Calculated properties

Task: estimate the r2SCAN with HSE06 band edges result for a native tin interstitial in titanium tin oxide TiSn2O4 in P4_2/mbc, #135 (remark: further charges may be stable).
Answer: (4+/2+) thermodynamic transition level above the valence band edge 0.79 eV, (4+/2+) thermodynamic transition level below the conduction band edge 1.16 eV, (2+/0) thermodynamic transition level above the valence band edge 1.48 eV and (2+/0) thermodynamic transition level below the conduction band edge 0.47 eV

Q: What does r2SCAN with HSE06 band edges give for silicon-site phosphorus in stetindite (cerium(IV) orthosilicate) (remark: further charges may be stable; Its formation energy is below zero at every Fermi level, so either the crystal takes up this defect in bulk, or a competing phase that would limit it isn't listed)?
A: The (+/0) thermodynamic transition level above the valence band edge is 2.42 eV and the (+/0) thermodynamic transition level below the conduction band edge is 0.76 eV.

Q: What does r2SCAN with HSE06 band edges give for Hg vacancy in HgCdO2 in C2/m (remark: The perfect crystal gains by a distortion that a defect or a carrier set off in another calculation, so it is probably unstable at 0 K, and these numbers are for the undistorted form)?
A: The (2+/+) thermodynamic transition level above the valence band edge is 0.51 eV, the (2+/+) thermodynamic transition level below the conduction band edge is 1.42 eV, the (+/0) thermodynamic transition level above the valence band edge is 1.64 eV, the (+/0) thermodynamic transition level below the conduction band edge is 0.30 eV, the (0/2-) thermodynamic transition level above the valence band edge is 1.70 eV and the (0/2-) thermodynamic transition level below the conduction band edge is 0.24 eV.

Q: What does r2SCAN with HSE06 band edges give for aluminum-site cobalt in calcium aluminum phosphide Ca3AlP3 in Pnma, #62?
A: The (-/2-) thermodynamic transition level above the valence band edge is 1.49 eV and the (-/2-) thermodynamic transition level below the conduction band edge is 0.07 eV.

Task: estimate the r2SCAN with HSE06 band edges result for an aluminum antisite on the lanthanum site in lanthanum aluminum oxide La3AlO6 in Cmc2_1, #36 (Wyckoff position 8b at (0.19, 0.39, 0.04)).
Answer: (2+/0) thermodynamic transition level above the valence band edge 1.34 eV, (2+/0) thermodynamic transition level below the conduction band edge 4.46 eV, (0/-) thermodynamic transition level above the valence band edge 4.76 eV, (0/-) thermodynamic transition level below the conduction band edge 1.04 eV, (-/2-) thermodynamic transition level above the valence band edge 4.92 eV and (-/2-) thermodynamic transition level below the conduction band edge 0.88 eV

Task: estimate the DD-RSH-CAM result for a carbon vacancy in C2LiO2 in C2/m, #12 (Wyckoff site 4i, x = 0.36, y = 0, z = 0.33).
Answer: (+/0) thermodynamic transition level above the valence band edge 2.28 eV, (+/0) thermodynamic transition level below the conduction band edge 3.27 eV, (0/-) thermodynamic transition level above the valence band edge 4.09 eV, (0/-) thermodynamic transition level below the conduction band edge 1.46 eV, (-/2-) thermodynamic transition level above the valence band edge 4.91 eV and (-/2-) thermodynamic transition level below the conduction band edge 0.65 eV

Q: What does DD-RSH-CAM give for a sulfur vacancy in potassium sodium sulfide KNaS in Pnma, #62 (remark: further charges may be stable)?
A: The (2+/+) thermodynamic transition level above the valence band edge is 2.20 eV, the (2+/+) thermodynamic transition level below the conduction band edge is 2.68 eV, the (+/0) thermodynamic transition level above the valence band edge is 3.42 eV and the (+/0) thermodynamic transition level below the conduction band edge is 1.46 eV.

Task: estimate the HSE result for zirconium-site samarium in monoclinic zirconium oxide (remark: 4f levels left out).
Answer: (+/-) thermodynamic transition level above the valence band edge 0.64 eV and (+/-) thermodynamic transition level below the conduction band edge 4.56 eV